Calculated properties

DD-PBE0 on HSE06 geometries predicts that a Cr–C defect pair (Crᵢ–C_{Si}) in Si (silicon) (charge 0, spin 2, about Cs symmetry, nucleus: Cr with 1 C at 2.08 Å and 8 Si at 2.39 to 2.95 Å, part of the defect and with the most spin) (remark: not checked against measurements) has a quadrupole coupling eQVzz/h of ⁵³Cr of -11.2 MHz. HSE06 hybrid DFT gives a substitutional Cr impurity at the Si site in low quartz (silica) (charge -1, spin 3/2, about C2 symmetry, nucleus: Cr with 4 O at 1.83 to 1.85 Å, part of the defect and with the most spin) (remark: not checked against measurements) a quadrupole coupling eQVzz/h of ⁵³Cr of 32.9 MHz and a field-gradient asymmetry η of 0.52.